## gas-phase oxidative addition RhCp + CH3OH → RhH(CH3O)Cp
CCSD(T)//ωB97X-D3(BJ) results
remark: the same calculation in ωB97M-V missed its lab check on activation energies; its basis overbinds saddles with such heavy atoms, so the barrier is probably too low
activation enthalpy ΔH‡ at 298 K for the singlet pathway from isolated reactants: -25.5 kJ mol⁻¹

## gas-phase reaction Te(iPr)2 + H2O → Te(iPr)(OH) + C3H8
r2SCAN-D4//PBE0-D3(BJ) results
remark: not checked against measurements; the barrier from the reactants' complex may be much higher
one-step activation enthalpy at 298 K relative to the separated reactants: 215.5 kJ mol⁻¹

## the gas-phase protolysis Si(CH3)3(N(CH3)2) + HCl → SiCl(CH3)2(N(CH3)2) + CH4
ωB97M-V//ωB97X-D3(BJ) results
remark: this method missed its lab check on activation energies
activation enthalpy ΔH‡ at 298 K for the singlet pathway from isolated reactants: 120.9 kJ mol⁻¹

## reaction SnCl4(g) + SiHCl3(g) → Sn(SiCl3)Cl3(g) + HCl(g)
CCSD(T)//ωB97X-D3(BJ) results
remark: not checked against measurements; its basis overbinds saddles with such heavy atoms, so the barrier is probably too low
activation enthalpy ΔH‡ at 298 K for the singlet pathway from isolated reactants: 227.4 kJ mol⁻¹

## bimolecular gas-phase O-transfer step from RhCl(CO)2 + N2O to RhOCl(CO)2 + N2
PW6B95-D3(BJ)//ωB97X-D3(BJ) results
remark: the same calculation in ωB97M-V missed its lab check on activation energies
activation enthalpy ΔH‡ at 298 K for the singlet pathway from isolated reactants: 121.9 kJ mol⁻¹

## gas-phase reaction HfI4 + Si(OH)2(OSiH3)2 → Hf(OSi(OH)(OSiH3)2)I3 + HI, second reactant: a molecular model of a geminal silanol; surface modeled: silica
ωB97M-V//ωB97X-D3(BJ) results
remark: not checked against measurements; another of the model's groups binds in the highest saddle, which may lie too low
activation enthalpy ΔH‡ at 298 K for the singlet pathway from isolated reactants: -25.4 kJ mol⁻¹

## reaction MoI4(g) + SiH4(g) → Mo(SiH3)I3(g) + HI(g)
PW6B95-D3(BJ)//ωB97X-D3(BJ) results
remark: not checked against measurements
enthalpy of activation at 298 K (triplet pathway, from separated reactants): 122.0 kJ mol⁻¹

## gas-phase reaction GaI3 + NH3 → GaI2(NH2) + HI
PBE0-D3(BJ)//ωB97M-V results
remark: not checked against measurements; the saddle lies below the separated products; the barrier from the reactants' complex may be much higher
one-step activation enthalpy at 298 K relative to the separated reactants: 60.1 kJ mol⁻¹

## gas-phase ligand-exchange reaction AlH(CH3)2 + SiH2I2 → Al(CH3)2I + SiH3I
r2SCAN-D4//ωB97X-D3(BJ) results
remark: not checked against measurements
activation enthalpy ΔH‡ at 298 K for the singlet pathway from isolated reactants: -15.3 kJ mol⁻¹

## gas-phase reaction GeH3Cl → GeH2 + HCl
CCSD(T)//PBE0-D3(BJ) results
remark: not checked against measurements
one-step activation enthalpy at 298 K: 226.2 kJ mol⁻¹

## gas-phase oxidative addition MoCp(CO)(NO) + CH3CH2I → Mo(C2H5)CpI(CO)(NO)
r2SCAN-D4//ωB97X-D3(BJ) (ωB97X-V for some structures) results
remark: the same calculation in ωB97M-V missed its lab check on activation energies; backside and radical paths weren't searched
activation enthalpy ΔH‡ at 298 K for the singlet pathway from isolated reactants: -16.6 kJ mol⁻¹

## gas-phase reaction Ca(OtBu)2 → Ca(OH)(OtBu) + Me2C=CH2
r2SCAN-D4//PBE0-D3(BJ) results
remark: not checked against measurements
one-step activation enthalpy at 298 K: 253.6 kJ mol⁻¹

## gas-phase reaction GaMe3 + H2S → GaMe2(SH) + CH4
ωB97M-V//PBE0-D3(BJ) results
remark: not checked against measurements; the barrier from the reactants' complex may be much higher
one-step activation enthalpy at 298 K relative to the separated reactants: 52.2 kJ mol⁻¹
activation Gibbs energy ΔG‡ at 298 K and 1 bar for a single step, with separated reactants as the zero of energy: 97 kJ mol⁻¹
activation Gibbs energy ΔG‡ at 500 K and 1 bar for a single step, with separated reactants as the zero of energy: 126 kJ mol⁻¹
activation Gibbs energy ΔG‡ at 700 K and 1 bar for a single step, with separated reactants as the zero of energy: 155 kJ mol⁻¹

## bimolecular gas-phase addition step SiH4 + MoO2Br2 → MoO(SiH3)(OH)Br2
ωB97M-V//ωB97X-D3(BJ) results
remark: not checked against measurements
activation enthalpy ΔH‡ at 298 K for the singlet pathway from isolated reactants: 174.9 kJ mol⁻¹

## gas-phase reaction BiPh3 + HF → BiPh2F + C6H6
CCSD(T)//PBE0-D3(BJ) results
remark: not checked against measurements; the barrier from the reactants' complex may be much higher
one-step activation enthalpy at 298 K relative to the separated reactants: 84.5 kJ mol⁻¹

## gas-phase reaction Sn(NiPr2)4 → Sn(NHiPr)(NiPr2)3 + propene
ωB97M(2)//PBE0-D3(BJ) results
remark: not checked against measurements
one-step activation enthalpy at 298 K: 260.6 kJ mol⁻¹